DFT results

We ran r²SCAN on HSE06 geometries on Ga at the In position adjacent to an O interstitial in bixbyite In2O3 (charge +1, spin 1/2, on the In site with 6 O at a mean 2.19 Å, about C1 symmetry, nucleus: In with 5 O at 2.07 to 2.20 Å, 2.96 Å from the atom with the most spin) and found that its NQCC of ¹¹⁵In is -132 MHz and its ∫(ρ↑ − ρ↓) dV over the atom's Voronoi cell is 0.003 electrons.